Computed values

DFT-r2SCAN run on Ta in Im-3m, free-standing 0.7 nm thick (110) film, 3 atomic layers, with 6.5 Cl atoms/nm² adsorbed in an ordered layer on the top face, 300 K, current along [1-1-1], by projection on atomic spheres finished: share of the ballistic conductance (on the adsorbed Cl) = 1.4 %, share of the ballistic conductance (layer 1 from the top) = 33.9 %, share of the ballistic conductance (layer 2 from the top) = 23.9 %, share of the ballistic conductance (layer 3 from the top) = 40.7 %
LAK on r²SCAN geometries run on amorphous InGaZnO4 of low density (5.53 g/cm³), O atom (neighbours Ga at 1.90 Å (which has 4 O), Ga at 1.95 Å (4 O), Ga at 1.98 Å (4 O); 2.73 Å from the defect) at an O vacancy holding one H (charge -1; as H on metal; the missing O was bonded to 1 Ga and 3 Zn; nearest metals Zn at 2.0 Å, Ga at 2.2 Å, Zn at 2.5 Å, Zn at 2.5 Å and Zn at 2.7 Å) (remark: such values missed their lab check; a learned potential made the glass; it may ionize in a larger cell; metals trap two of the electrons, and in HSE06 such forms are almost never as stable as charge +1) finished: quadrupole coupling C_Q of ¹⁷O = 5.40 MHz, field-gradient asymmetry η = 0.69
DFT-HSE06 run on wurtzite GaN in P63mc, interstitial F next to interstitial H, charge +1, spin 1/2, about C1 symmetry, nucleus: Ga with 4 N at 1.89 to 1.94 Å, 1.89 Å from the atom with the most spin (remark: a lower, rearranged state exists; the isotropic part lacks core polarization) finished: isotropic ⁶⁹Ga hyperfine coupling a = -88.6 MHz, axial ⁶⁹Ga hyperfine coupling b (A∥ = a + 2b) = -2.12 MHz
r²SCAN on r²SCAN+rVV10 geometries run on α-cristobalite SiO₂ (101) with silanol number αOH = 4.9 nm⁻² (single silanols), C atom (bonded to 3 H and Al; one of 2 alike) of intact adsorbed AlMe2F, adsorbate coverage of 0.61 per nm² finished: Bader charge of C (ground state) = -0.77 e, Bader charge of C (with the core hole, counting its charge) = -1.36 e, adsorbate's gain of Bader electrons with the core hole (which overstates the charge transfer) = 0.06